First-principles data

hydroxylated m-HfO2(001) at a bridging OH coverage of 7.6 nm⁻², N atom (in C2H6HfN; bonded to 2 C and Hf) of the adsorbed product of the step O-H* + (O)2Hf(NMe2)2* → (O)3Hf(NMe2)* + HNMe2 (earlier: Hf(NMe2)4 binds at O-H and loses NMe2 as HNMe2, then the grafted group loses NMe2 as HNMe2 to another O-H), coverage = 0.95/nm2 by HSE06 ΔSCF on r²SCAN+rVV10 geometries (remark: not checked against measurements; the product may have lower forms) → N 1s core-level shift with respect to N bound to 2 C and Hf in gas-phase Hf(NMe2)4 -0.59 eV
Si3N4/GaN stack with interfaces on the polar GaN faces, N atom (bonded to 3 Si at 1.75 to 1.86 Å; 3.3 Å from the defect's centre; 2.8 Å into the amorphous Si3N4 from the interface at the N face (000-1) of GaN) at interstitial H (charge +1; 0.2 Å into the amorphous Si3N4 from the interface at the N face (000-1) of GaN) in a stack by HSE06 ΔSCF (remark: atoms' shifts narrowly missed their lab check; one small model of the interface; includes this model's interface dipole) → ΔEB(N 1s) with respect to the mean EB inside the GaN without the defect 0.93 eV